When the recoil ejection of Br from the surface of surface obtained by adding 3.6 Br atoms per nm² to bare Mo(110) (0.84 nm² slab at 0 K, outermost Br launched along the outward normal, 3 bonds to substrate Mo) is calculated with r2SCAN meta-GGA, the mean length of its Br-Mo bonds to the surface before the kick is 2.71 Å, the pre-kick Bader charge of the kicked Br is -0.54 e and the avg. Bader charge (bonded Mo neighbors, pre-kick) is 0.09 e.